First-principles data

compound & symmetry & case & functional & remark & result & experiment \\
\hline
cobalt germanide (CoGe₂) & Pnnm & keeping the IrGe₂ lattice & GAM & - & DOS within ~0.2 eV of EF 0.472 states/eV per atom; maximum spin magnetic moment on a single atom 0.909 μB & - \\
Ge₂N₂O & I4/mmm & - & PBEsol+U & - & DOS within ~0.2 eV of EF 0.129 states/eV per atom & - \\
BaAu2BAs & I4mm & on the lattice of BaIr2BAs & DFT-HSE06 & - & DOS within ~0.2 eV of EF 0.411 states/eV per atom & - \\
tantalum tungsten boride (TaW₂B₆) & R3̄m & -1% [112̄0] uniaxial strain & DFT-r2SCAN & - & DOS within ~0.2 eV of EF 0.285 states/eV per atom; total energy per atom referenced to zero strain 1.327 meV/atom; σ_uniaxial (tensile > 0) -5.129 GPa & - \\
yttrium cadmium aluminum germanide (Y₃CdAl₃Ge₂) & P6̄2m & - & optB88-vdW & - & DOS within ~0.2 eV of EF 0.394 states/eV per atom & - \\
ZrGeS₃Te & P3m1 & keeping the ZrSnS₃Te lattice & r²SCAN+rVV10 & - & DOS within ~0.2 eV of EF 0.160 states/eV per atom & - \\
RhPdCuAl intermetallic & F4̄3m & +3% (111) biaxial strain, out-of-plane dimension fixed & DFT-HSE06 & - & DOS within ~0.2 eV of EF 0.164 states/eV per atom; average band velocity magnitude at EF 9.919 10⁵ m/s; total energy per atom referenced to zero strain 29.21 meV/atom; mean in-plane normal stress in the tension-positive convention 10.92 GPa & - \\
Mg2La3Zn & Cmmm & - & DFT-r2SCAN & doubtful: the average over energy may be far from the value at the Fermi level itself, and can even change the other way & DOS within ~0.2 eV of EF 1.047 states/eV per atom & - \\
vanadium gold carbide (V₂AuC) & R3m & - & DFT (LDA) & - & DOS within ~0.2 eV of EF 0.597 states/eV per atom; average band velocity magnitude at EF 3.133 10⁵ m/s & - \\
SrHg₂In₂ intermetallic & I4/mmm & - & OFR2 & - & DOS within ~0.2 eV of EF 0.365 states/eV per atom & - \\
lead rhodium chloride (PbRhCl₆) & R3̄m & keeping the BaRhCl₆ lattice & DFT-r2SCAN & - & DOS within ~0.2 eV of EF 0.546 states/eV per atom; degree of spin polarisation around EF -88.76 %; maximum spin magnetic moment on a single atom 0.498 μB & - \\
Zr6Si2P & P-62m & on the lattice of Zr6Al2P & DFT-HSE06 & - & DOS within ~0.2 eV of EF 0.291 states/eV per atom & - \\
yttrium copper telluride (Y₂Cu₂Te) & P6̄m2 & - & DFT-PBEsol & - & DOS within ~0.2 eV of EF 0.628 states/eV per atom & - \\
chromium nitride (Cr₆N) & P3̄1m & - & r²SCAN+rVV10 & - & DOS within ~0.2 eV of EF 1.065 states/eV per atom & - \\
barium indium aluminum germanide (BaInAlGe₂) & P3m1 & - & DFT-PBEsol & - & DOS within ~0.2 eV of EF 0.137 states/eV per atom & - \\
CuNi₂Co₃ intermetallic & P4/mmm & keeping the PtNi₂Co₃ lattice & OFR2 & - & DOS within ~0.2 eV of EF 0.964 states/eV per atom; degree of spin polarisation around EF -68.38 %; maximum spin magnetic moment on a single atom 1.851 μB & - \\
Ca₃ZnSn₂ intermetallic & P4/mmm & - & DFT-r2SCAN & - & DOS within ~0.2 eV of EF 0.381 states/eV per atom; Drude plasma energy ħω_p averaged over directions 5.083 eV; bare in-plane plasma frequency ωp,ab 6.017 eV; ħω_p,c 2.257 eV; ⟨ρλ⟩ (orientational average) 17.35 10⁻¹⁶ Ω m²; resistivity–mean free path product in the basal plane 12.80 10⁻¹⁶ Ω m² & - \\
Zr₂AuGa intermetallic & Pmm2 & - & vdW-DF-cx & - & DOS within ~0.2 eV of EF 0.711 states/eV per atom; average band velocity magnitude at EF 3.193 10⁵ m/s & - \\
Pd₂Au intermetallic & Immm & - & AM05 & - & DOS within ~0.2 eV of EF 1.503 states/eV per atom; average band velocity magnitude at EF 2.694 10⁵ m/s & - \\
TiNbRu₃Ga intermetallic & Amm2 & +1.5% [001] uniaxial strain & rev-vdW-DF2 & - & DOS within ~0.2 eV of EF 0.206 states/eV per atom & - \\
TiCu2Ir & Fm-3m & - & DFT (LDA) & - & DOS within ~0.2 eV of EF 1.397 states/eV per atom; average band velocity magnitude at EF 2.217 10⁵ m/s & - \\
TiAg₅ intermetallic & P4/mmm & - & HISS & doubtful: a missing or small moment may come from starting with too little spin, or none & DOS within ~0.2 eV of EF 0.441 states/eV per atom & - \\
vanadium niobium carbide (VNbC₂) & Pmm2 & - & MS-PBEl & - & DOS within ~0.2 eV of EF 0.959 states/eV per atom; average band velocity magnitude at EF 2.597 10⁵ m/s & - \\
barium strontium platinum germanide (BaSrPt₂Ge₆) & Amm2 & -1.5% [001] uniaxial strain & SOGGA & - & DOS within ~0.2 eV of EF 0.317 states/eV per atom & - \\
Y₃Fe₂Cd intermetallic & P4/mmm & keeping the Y₃Fe₂Zn lattice & DFT-HSE06 & - & DOS within ~0.2 eV of EF 0.439 states/eV per atom; degree of spin polarisation around EF 10.76 %; maximum spin magnetic moment on a single atom 3.397 μB & - \\
Pt₃Au₂Cu intermetallic & P3̄m1 & -1% [11̄00] uniaxial strain & r²SCAN+SOC & - & DOS within ~0.2 eV of EF 0.488 states/eV per atom & - \\
Ti4W3Al & Pmmm & - & r²SCAN+SOC & - & DOS within ~0.2 eV of EF 1.012 states/eV per atom & - \\
Ru₄CN₂O & P2/m & - & HSE12s & - & DOS within ~0.2 eV of EF 0.454 states/eV per atom & - \\
CeAg₂In Heusler compound & - & - & PBEsol+SOC & - & DOS within ~0.2 eV of EF 1.992 states/eV per atom; maximum spin magnetic moment on a single atom 0.566 μB; maximum magnitude of the site-projected orbital moment 0.573 μB & ordered moment 0.97 μB (L2_1 (Heusler), for Ce, neutron diffraction) \\
Mg2Ga & P63/mmc & - & DFT (LDA) & - & DOS within ~0.2 eV of EF 0.352 states/eV per atom & - \\
lanthanum rhodium platinum boride (LaRh₂PtB) & P4/mmm & keeping the YRh₂PtB lattice & DFT-HSE06 & - & DOS within ~0.2 eV of EF 0.081 states/eV per atom & - \\
Zr₂Pd₂LiAg intermetallic & Amm2 & - & BEEF-vdW & - & DOS within ~0.2 eV of EF 0.699 states/eV per atom & - \\